First-principles data

compound, system, functional, remark, r_min at 1 eV [Å], r_min at 3 eV [Å], r_min at 10 eV [Å], r_min at 30 eV [Å], r_min at 100 eV [Å], r_min at 300 eV [Å]
isolated neutral Mo–Cd diatomic system, "lowest state found, impact parameter b = 0, vs. Ecm", scalar-relativistic CCSD(T), not checked against measurements, 2.306, 2.093, 1.802, 1.506, 1.186, 0.931